rev-vdW-DF2 run on F adatom on freestanding 1L-MoS2 (2H, biaxial strain ε = +2%) (remark: not checked against measurements) finished: E^f[D^0] with F2(g) as the reservoir = -0.58 eV
DFT-HSE06 run on free-standing 2H-MoTe2 monolayer with an adsorbed Zr atom (remark: the same atoms are lower as another defect; not checked against measurements) finished: formation enthalpy of the neutral defect relative to hcp Zr = 3.72 eV